According to r²SCAN+rVV10, Ba2Cd2As3 (space group C2/m) has a ρ of 6.00 g/cm³, an E_hull (compound itself excluded from the hull) of -2 meV/atom and a cohesive energy E_c of 3.30 eV atom⁻¹. At the r2SCAN level, Zr3SiO8 (space group I-42m) shows a ρ of 5.54 g/cm³, an E_hull (compound itself excluded from the hull) of 47 meV/atom and a cohesive energy E_c of 7.24 eV atom⁻¹. At the optB86b-vdW level, LiCu2 (space group P-3m1) shows a ρ of 6.13 g/cm³, an E_hull (compound itself excluded from the hull) of 51 meV/atom and a DOS(E_F) of 0.30 per eV per atom. According to r²SCAN+rVV10, BaSrZnN2 (space group P4/mmm) has a ρ of 5.14 g/cm³, an E_hull (compound itself excluded from the hull) of 33 meV/atom and a cohesive energy E_c of 3.77 eV atom⁻¹. At the r²SCAN+rVV10 level, Sr4H4I3Cl (space group Pmm2) shows a ρ of 4.42 g/cm³ and a cohesive energy E_c of 3.39 eV atom⁻¹. According to r2SCAN, Li2MgGa2 (space group R-3m) has a ρ of 3.69 g/cm³, a cohesive energy E_c of 2.33 eV atom⁻¹ and a DOS(E_F) of 0.192 per eV per atom. When K2Ag2SnSe4 (monoclinic) is measured, the density is 4.845 g/cm³ (single crystal, X-ray density). According to r²SCAN+rVV10, K2Ag2SnSe4 (space group C222) has a ρ of 4.93 g/cm³ and a cohesive energy E_c of 3.22 eV atom⁻¹. At the r²SCAN+rVV10 level, Hg3ZrTe2Br6 (space group P21/c) shows a ρ of 6.21 g/cm³, an E_hull (compound itself excluded from the hull) of -22 meV/atom and a cohesive energy E_c of 2.76 eV atom⁻¹. According to r2SCAN, PrPd4Ag5 (space group P4/mmm) has a ρ of 10.49 g/cm³, an E_hull (compound itself excluded from the hull) of 17 meV/atom and a DOS(E_F) of 0.26 per eV per atom. At the PBEsol level, Ac3In (space group Pm-3m) shows a ρ of 9.17 g/cm³ and a DOS(E_F) of 1.39 per eV per atom. At the r2SCAN level, IrSiAs3 (space group P21) shows a ρ of 7.99 g/cm³, an E_hull (compound itself excluded from the hull) of 111 meV/atom and a cohesive energy E_c of 4.39 eV atom⁻¹. At the optB86b-vdW level, AgTe3 (space group R-3m) shows a ρ of 7.29 g/cm³ and a DOS(E_F) of 0.667 per eV per atom.